Calculated properties

r2SCAN+rVV10 predicts that Cs2AuO2 [I4/mmm] has a mean Bader basin volume V_Bader of Cs of 34.8 Å³, a mean Bader basin volume V_Bader of Au of 30.6 Å³ and a mean Bader basin volume V_Bader of O of 16.5 Å³.
r²SCAN predicts that Sc7Hf2 [P-31m] has a mean Bader basin volume V_Bader of Sc of 19.5 Å³ and a mean Bader basin volume V_Bader of Hf of 38.1 Å³.
r²SCAN gives Na6OsO6(O2) [P-1] a mean Bader basin volume V_Bader of Na of 8.2 Å³, a mean Bader basin volume V_Bader of Os of 9.0 Å³ and a mean Bader basin volume V_Bader of O of 15.8 Å³.
r2SCAN+rVV10 gives Cs2IrCl6 [Fm-3m] a mean Bader basin volume V_Bader of Cs of 34.5 Å³, a mean Bader basin volume V_Bader of Ir of 14.0 Å³ and a mean Bader basin volume V_Bader of Cl of 28.9 Å³.
r²SCAN predicts that Sc3Co [Cmcm] has a mean Bader basin volume V_Bader of Co of 31.2 Å³.
r²SCAN predicts that Rb2KHg3F12 [P-1] has a mean Bader basin volume V_Bader of Rb of 27.2 Å³, a mean Bader basin volume V_Bader of K of 19.5 Å³, a mean Bader basin volume V_Bader of Hg of 17.0 Å³ and a mean Bader basin volume V_Bader of F of 16.5 Å³.
r2SCAN+rVV10 predicts that Rb3Pa2S5Cl2 [I4/mmm] has a mean Bader basin volume V_Bader of Rb of 29.1 Å³, a mean Bader basin volume V_Bader of Pa of 19.2 Å³, a mean Bader basin volume V_Bader of S of 32.8 Å³ and a mean Bader basin volume V_Bader of Cl of 37.8 Å³.
r2SCAN+rVV10 gives La2N [R-3m] a mean Bader basin volume V_Bader of La of 31.4 Å³ and a mean Bader basin volume V_Bader of N of 15.4 Å³.
r²SCAN predicts that La4AuSn [P21/m] has a mean Bader basin volume V_Bader of La of 27.7 Å³, a mean Bader basin volume V_Bader of Au of 37.0 Å³ and a mean Bader basin volume V_Bader of Sn of 40.7 Å³.
r²SCAN predicts that Na3Ce2MnS6 [C2/m] has a mean Bader basin volume V_Bader of Na of 9.4 Å³, a mean Bader basin volume V_Bader of Ce of 18.9 Å³, a mean Bader basin volume V_Bader of Mn of 12.5 Å³ and a mean Bader basin volume V_Bader of S of 32.3 Å³.
r²SCAN predicts that Cs2Ni2US4 [C2/m] has a mean Bader basin volume V_Bader of Cs of 34.4 Å³, a mean Bader basin volume V_Bader of Ni of 12.8 Å³, a mean Bader basin volume V_Bader of U of 19.4 Å³ and a mean Bader basin volume V_Bader of S of 26.6 Å³.
r²SCAN gives Ra3Yb2O5Te [P4/mmm] a mean Bader basin volume V_Bader of Ra of 28.4 Å³, a mean Bader basin volume V_Bader of Yb of 13.3 Å³, a mean Bader basin volume V_Bader of O of 15.6 Å³ and a mean Bader basin volume V_Bader of Te of 47.7 Å³.
r2SCAN+rVV10 gives Tl2MgPaSe4 [P2/m] a mean Bader basin volume V_Bader of Tl of 30.5 Å³, a mean Bader basin volume V_Bader of Mg of 6.5 Å³, a mean Bader basin volume V_Bader of Pa of 21.3 Å³ and a mean Bader basin volume V_Bader of Se of 33.8 Å³.
r2SCAN+rVV10 gives Na2MgPaTe4 [P2/m] a mean Bader basin volume V_Bader of Na of 10.1 Å³, a mean Bader basin volume V_Bader of Mg of 7.1 Å³, a mean Bader basin volume V_Bader of Pa of 23.1 Å³ and a mean Bader basin volume V_Bader of Te of 48.7 Å³.
r²SCAN gives Ba4AgAu [P4/mmm] a mean Bader basin volume V_Bader of Ba of 37.5 Å³, a mean Bader basin volume V_Bader of Ag of 54.5 Å³ and a mean Bader basin volume V_Bader of Au of 54.7 Å³.
r2SCAN+rVV10 gives Rb2UPuSe4 [P2/m] a mean Bader basin volume V_Bader of Rb of 28.6 Å³, a mean Bader basin volume V_Bader of U of 22.7 Å³, a mean Bader basin volume V_Bader of Pu of 22.4 Å³ and a mean Bader basin volume V_Bader of Se of 38.1 Å³.